Simulation summary

formula; symmetry; functional; remark; result
Ca₂PN₃; Cmc2₁, no. 36; GGA-PBEsol; -; "hole conductivity effective mass (directional harmonic mean) 1.650 m₀; G_Hill 56.37 GPa; modulus of elasticity (Hill average) 147.1 GPa; Poisson's ratio (Hill) 0.304; longitudinal sound velocity vl (polycrystalline) 8.034 km s⁻¹"
Mg7HgO8; Cmmm; GGA-PBEsol; -; "hole conductivity effective mass (directional harmonic mean) 1.399 m₀; G_Hill 93.24 GPa; modulus of elasticity (Hill average) 232.7 GPa; Poisson's ratio (Hill) 0.248; longitudinal sound velocity vl (polycrystalline) 7.374 km s⁻¹"
YCd2SbO6; R3; MGGAC; -; hole conductivity effective mass (directional harmonic mean) 2.936 m₀
TiSc₂SrO₆; P3̄m1, no. 164; DFT-LDA; doubtful; hole conductivity effective mass (directional harmonic mean) 0.968 m₀
AuCd2InS4; I-42m; mTASK; -; hole conductivity effective mass (directional harmonic mean) 0.508 m₀
GaAl2As2P; I-4m2; GGA-PBEsol; -; "hole conductivity effective mass (directional harmonic mean) 0.228 m₀; G_Hill 42.92 GPa; modulus of elasticity (Hill average) 108.3 GPa; single-crystal elastic constant C11 142.1 GPa; single-crystal elastic constant C12 30.49 GPa"
NbZnLaSrO₆; P1, no. 1; GGA-PBEsol; doubtful; hole conductivity effective mass (directional harmonic mean) 0.741 m₀
Mg₂Ge₂PSb₃; C2, no. 5; HSE06 hybrid DFT; -; "hole conductivity effective mass (directional harmonic mean) 0.178 m₀; G_Hill 23.97 GPa; modulus of elasticity (Hill average) 62.03 GPa; ω_max(Γ) of the simulation cell 354.4 cm-1; Poisson's ratio (Hill) 0.294; longitudinal sound velocity vl (polycrystalline) 4.384 km s⁻¹"
SrGeAs₂O₈; C2/m, no. 12; r²SCAN+D3(BJ)-ATM; doubtful; hole conductivity effective mass (directional harmonic mean) 2.014 m₀
Al₃CuN₂S₂; P4̄m2, no. 115; GGA-PBEsol; doubtful; hole conductivity effective mass (directional harmonic mean) 1.288 m₀
Na₅PS; P4/mmm, no. 123; SOGGA; doubtful; hole conductivity effective mass (directional harmonic mean) 0.685 m₀
In₂BaTe₄; P4/nbm, no. 125; r2SCAN meta-GGA; -; hole conductivity effective mass (directional harmonic mean) 0.711 m₀
AgSrAsO₄; Cmcm, no. 63; r²SCAN+D3(BJ)-ATM; -; hole conductivity effective mass (directional harmonic mean) 1.464 m₀
Au₃K₃H₄F₂; Cm, no. 8; TASK; doubtful; hole conductivity effective mass (directional harmonic mean) 2.441 m₀
Hf2TiSe3S3; P1; rVV10; doubtful: the gap is so narrow that the bands may be inverted; hole conductivity effective mass (directional harmonic mean) 0.313 m₀
BiSnSe₃; R3̄, no. 148; r²SCAN+D3(BJ); doubtful: the gap is so narrow that the bands may be inverted; hole conductivity effective mass (directional harmonic mean) 0.260 m₀
Ag2Ga2SeTe3; C2; HSEsol; -; "hole conductivity effective mass (directional harmonic mean) 0.209 m₀; G_Hill 19.79 GPa; modulus of elasticity (Hill average) 52.81 GPa; ω_max(Γ) of the simulation cell 231.9 cm-1; Poisson's ratio (Hill) 0.334; longitudinal sound velocity vl (polycrystalline) 3.636 km s⁻¹"
CaBa₂Te₃; P3̄m1, no. 164; GGA-PBEsol; -; "hole conductivity effective mass (directional harmonic mean) 0.364 m₀; G_Hill 19.35 GPa; modulus of elasticity (Hill average) 48.93 GPa; single-crystal elastic constant C11 57.86 GPa; single-crystal elastic constant C12 18.98 GPa"
ScHOSe; P2₁/m, no. 11; r2SCAN meta-GGA; -; hole conductivity effective mass (directional harmonic mean) 0.665 m₀
Ba2HFCl2; P-4m2; optPBE-vdW; doubtful; hole conductivity effective mass (directional harmonic mean) 4.016 m₀
HgCs₂Te₂; I4/mmm, no. 139; r²SCAN+D3(BJ); -; "hole conductivity effective mass (directional harmonic mean) 0.925 m₀; median of the optical transition energies 4.907 eV"
K2TlCl3; Immm; DFT-LDA; doubtful; hole conductivity effective mass (directional harmonic mean) 1.002 m₀
MgHgO2; R-3m; SG4; -; "hole conductivity effective mass (directional harmonic mean) 1.310 m₀; G_Hill 25.33 GPa; modulus of elasticity (Hill average) 70.25 GPa; single-crystal elastic constant C11 145.1 GPa; single-crystal elastic constant C12 48.04 GPa"
Zn3PCl2I; Pm; PBEsol+D3(BJ); -; hole conductivity effective mass (directional harmonic mean) 0.386 m₀
SrCaCl4; Cmmm; DFT-LDA; -; hole conductivity effective mass (directional harmonic mean) 2.153 m₀
Zn₂HgCdMg₂Te₆; P2, no. 3; DFT-LDA; doubtful: the cell isn't fully relaxed; "hole conductivity effective mass (directional harmonic mean) 0.326 m₀; E_mix (ref. MgCdZnTe₃ and MgHgZnTe₃, both P2) -0.072 meV per atom"
GaNaGeSe₃S; P1, no. 1; GGA-PBEsol; -; "hole conductivity effective mass (directional harmonic mean) 0.778 m₀; G_Hill 9.56 GPa; modulus of elasticity (Hill average) 25.01 GPa; ω_max(Γ) of the simulation cell 367.4 cm-1; E_mix (ref. NaGaGeS₄ and NaGaGeSe₄, both I4̄) -0.154 meV per atom; Poisson's ratio (Hill) 0.308"
Y₂Cl₂I₃Br; P1, no. 1; rVV10; -; "hole conductivity effective mass (directional harmonic mean) 1.089 m₀; G_Hill 4.97 GPa; modulus of elasticity (Hill average) 13.02 GPa; Poisson's ratio (Hill) 0.309"
H2InI3Br2; P1; rVV10; doubtful; hole conductivity effective mass (directional harmonic mean) 1.877 m₀
Ga₂LiNaSe₄; I4̄, no. 82; DFT-LDA; -; hole conductivity effective mass (directional harmonic mean) 0.475 m₀
Al₇P₂As₃Sb₂; R3m, no. 160; TASK; -; hole conductivity effective mass (directional harmonic mean) 0.329 m₀
Fr4AuBr3; Cmmm; r2SCAN meta-GGA; -; hole conductivity effective mass (directional harmonic mean) 1.722 m₀